DFT results

HSE06 hybrid DFT predicts that Al₃N₂P in Imm2, No. 44 (under biaxial strain of +1.6% in the (001) plane) has a calculated lowest direct band-gap energy E_dir of 0.645 eV.